Computed values

DFT (r2SCAN) run on orthorhombic Zr₃GaN in Cmcm finished: V/N = 17 Å³ per atom
MACE-MPA-0 (machine-learned potential) run on monoclinic Cu₂I₃ in Cc, Zn substitutional on Cu (site 2 of 2), substituted fraction x = 1/12 finished: energy of substitution = -1.2 eV
AM05 run on LiFePb2O6 in R3, neutral Li-on-Pb antisite (site 1 of 2), 40-atom cell (remark: doubtful: the result may owe much to the strain of another method's geometry) finished: DOS near E_F (about ±0.4 eV) = 0.290 states/eV per atom, spin polarisation of the electronic states near the Fermi level = -79.59 %, total spin magnetic moment of the cell = 7.284 μB, highest spin magnetic moment among all atomic sites = 1.737 μB
DFT (PBEsol) run on Cu2Al in I41/amd, (001) surface, 16.7 Å film finished: vacuum work function = 4.6 eV
DFT (r2SCAN) run on Ga7AlN8 in P3m1, C substituting for N (site 6 of 8), 12.5% C (remark: doubtful: the k-mesh, or the interpolation on it, may be too coarse) finished: calculated maximum bandgap in the neighbourhood of the Fermi energy = 0.876 eV
DFT (PBEsol) run on trigonal Ba₂CaRuFe₂O₉ in P3̄m1 finished: DOS near E_F (about ±0.4 eV) = 0.418 states/eV per atom, spin polarisation of the electronic states near the Fermi level = 28.88 %, VRH shear modulus G = 80.41 GPa, Hill Young's modulus E_H = 207.3 GPa, single-crystal elastic constant C11 = 289.9 GPa, single-crystal elastic constant C12 = 105.7 GPa
HSE12 run on trigonal FeCo₄Ni in P3m1, (112̄0) face, 3.7 Å thick film (remark: doubtful: it includes the strain energy of another functional's geometry) finished: surface formation energy = 1.2 J m⁻²
EAM (force field) run on tetragonal Ti₅MoCu₂ in I4/mmm, (100) face, 11.1 Å thick film finished: surface formation energy = 1.6 J m⁻²